Calculated properties

LDA gives the tantalum niobium carbide TaNbC2 (P4/mmm) (remark: doubtful: it includes the strain energy of another functional's geometry) an energy of mixing from NbC and TaC in the Fm-3m structure of -1.864 meV/atom.